Computed values

According to transition-state theory on r2SCAN+rVV10, the reaction [C2H3O2]* + Ru(tmm)(CO)3 → [C2H3O2]Ru(tmm)(CO)2* + CO (Ru(tmm)(CO)3 = tricarbonyl(trimethylenemethane)ruthenium) at a full inhibitor layer of acetic acid (bound by AcOH → C2H3O2* + ½ H2; 7.6 per nm²) on Ru (0001), bare (1.57 nm² slab cell, gas phase at 10 Pa) (remark: not checked against measurements; an unconfirmed saddle; with estimated vibrations) has a log10 of the net turnover frequency in s⁻¹ at 150 °C, neglecting competing reactions of -24.8, a log10 of the net turnover frequency in s⁻¹ at 250 °C, neglecting competing reactions of -20.3 and a log10 of the net turnover frequency in s⁻¹ at 350 °C, neglecting competing reactions of -17.2.
At the transition-state theory on optB88-vdW//r2SCAN+rVV10 level, the reaction O-H* + Hf(MeCp)2Me2 → O-Hf(MeCp)2Me* + CH4 (Hf(MeCp)2Me2 = dimethylbis(methylcyclopentadienyl)hafnium) at a full inhibitor layer of bis(dimethylamino)dimethylsilane (bound by SiMe2(NMe2)2 + H* → SiC4H12N* + C2H7N; 2.1 per nm²) on amorphous SiO2 surface with an OH density of 4.1 nm⁻² (1.45 nm² slab cell, gas phase at 10 Pa) (remark: not checked against measurements; one patch of a glass that a learned potential made; the slab has a lower form; with estimated vibrations) shows a log10 of the net turnover frequency in s⁻¹ at 150 °C, neglecting competing reactions of -9.6, a log10 of the net turnover frequency in s⁻¹ at 250 °C, neglecting competing reactions of -8.3 and a log10 of the net turnover frequency in s⁻¹ at 350 °C, neglecting competing reactions of -7.5.